Simulation summary

| crystal | space group | case | functional | remark | result |
|---|---|---|---|---|---|
| BaMo2O5 | C2/m | on the lattice of BaTi2O5 | GGA-PBEsol | - | density of states N(E) averaged over approximately EF ± 0.4 eV 0.414 states/eV per atom |
| As2FeHf4Zr2 | Amm2, orthorhombic | uniaxial strain ε = -3% along [010] | r²SCAN | - | lattice parameter a 3.546 Å; b 12.56 Å; lattice parameter c 7.550 Å; theoretical density 10.89 g/cm^3; mean distance to the closest neighbouring atom 2.705 Å; minimum distance from Zr to its nearest neighbors 2.558 Å |
| Br2I2K2Te | Pmmn, orthorhombic | - | r²SCAN | - | average volume per atom 41 A^3/atom |
| Hg3S2Se2Zn | Cmm2, orthorhombic | - | PET-OMat-S+D3(BJ) (machine-learned potential) | without LO-TO splitting | ω_max(Γ) 277 cm-1 |